First-principles data

- lithium aluminum hydride LiAlH2 (No. 63): LDA (remark: doubtful: it includes the strain energy of another functional's geometry) formation enthalpy -0.1 eV per atom